C32H16O6 (space group P21/c), at 3 GPa | r2SCAN+D3(BJ) | lowest optical-branch frequency at the BZ center (negative for an imaginary mode) 24.77 cm-1
Sr2NI (space group R-3m) | r2SCAN (remark: doubtful) | directional harmonic mean hole mass ⟨1/mh*⟩⁻¹ 3.187 m0